Calculated properties

perovskite-phase LaAlO3, (110) film at 0% biaxial strain, space group C2/c, pseudocubic axes a ≤ b, single domain at 0 K and fixed strain by DFT (PBEsol) (remark: not checked against measurements; its symmetry isn't settled) → lowest principal static permittivity 25.2, middle principal static permittivity 25.3, highest principal static permittivity 30.2
rutile-phase TiO2 containing 2 Al in place of Ti and 1 vacant O site per 8 formula units, lowest arrangement found, (100) film at +2% biaxial strain, space group P1, the ideal rutile cell's axes, single domain at 0 K and fixed strain by DFT (PBEsol) (remark: the same calculation in r2SCAN+rVV10 missed its lab check; the cell is polar, so this may be a frozen ferroelectric's response; undoped rutile TiO2 comes out much too soft) → lowest principal static permittivity 26.0, middle principal static permittivity 31.9, highest principal static permittivity 101